Simulation summary

Q: What does PBEsol ΔSCF on r2SCAN geometries give for the Mo_Ga defect in gallium arsenide (charge -1, atom: Mo with 4 As at 2.43 to 2.44 Å, part of the defect) (remark: such values missed their lab check, which had only other elements; one k-point can split like atoms by about 0.3 eV; less sure, as charge may have moved towards the hole)?
A: The Mo 3d binding energy minus that of interstitial molybdenum in charge state 0 is -0.32 eV.

Task: estimate the r2SCAN ΔSCF result for O on S's site next to Se on S's site in 2H-MoS2 (space group P63/mmc) (2H polytype, at the measured lattice, charge 0, atom: Mo with 1 O at 2.06 Å, 4 S at 2.39 to 2.41 Å and 1 Se at 2.52 Å, 2.1 Å from the defect) (remark: such values missed their lab check, which had only other elements).
Answer: ΔE_B(Mo 3d) relative to the perfect crystal 0.17 eV, initial-state contribution to the Mo 3d core-level shift relative to the perfect crystal 0.19 eV and final-state relaxation contribution to the Mo 3d BE shift from the perfect-lattice value -0.02 eV

Q: What does LAK ΔSCF on r2SCAN geometries give for a Mo atom (bonded to 1 Si at 2.50 Å and 12 Mo at 2.68 to 3.14 Å; bonded to the added Si; 2.3 Å into the electrode from the electrode's outer plane) at Si on Mo's site (0.3 Å into the electrode from the electrode's outer plane) in a stack of amorphous Al2O3 between Mo(110) electrodes with 6.2 more O per nm² (remark: atoms' shifts narrowly missed their lab check; one small model of the interface; the stack has a lower, rebuilt form)?
A: The Mo 3d chemical shift relative to the same atom in the absence of the defect is -0.17 eV.